Simulation summary

Calculations on the TiNb10(001) surface [C2/m, #12] (18.5 Å film) with MS-PBEl yield a vacuum work function of 3.59 eV. With PBEsol, we obtain for a substitutional hafnium impurity at the plutonium site (HfPu) in PuH3 [P63/mmc, #194] (1 in 6) (remark: not the ground state) a length of lattice vector a of 3.613 Å, a c of 6.450 Å, a mean dopant-site bond length (CN = 11) of 2.110 Å and a change in cell volume per atom of -4.686 %. Calculations on a neutral S vacancy (site 2 of 3) in NbW3S3Se5 [Pm] (24-atom cell, from the pure elements) with r2SCAN+rVV10 yield a formation energy E_f of 3.89 eV. With PBEsol, we obtain for IrNiCuAg4 [Cm, #8] a V/N of 14.6 Å³ per atom. Calculations on a neutral Ge vacancy (site 2 of 4) in RhPd3Ge4 [Pm] (32-atom cell) with rev-vdW-DF2 yield an electronic density of states near the Fermi level (within about 0.4 eV) of 0.356 states/eV per atom. Calculations on the (100) surface of Sr2Ag2In [C2/c] (20.5 Å film) with r2SCAN+D4 yield an electronic density of states near the Fermi level (within about 0.2 eV) of 0.554 states/eV per atom. Calculations on Pd6Cu5Ge [Cmmm] with HSE06 yield an electronic density of states near the Fermi level (within about 0.4 eV) of 0.181 states/eV per atom. Calculations on the ScRhPtIn(100) surface [I-4m2, #119] (12.8 Å film) with HSE12s yield an electronic density of states near the Fermi level (within about 0.2 eV) of 0.359 states/eV per atom.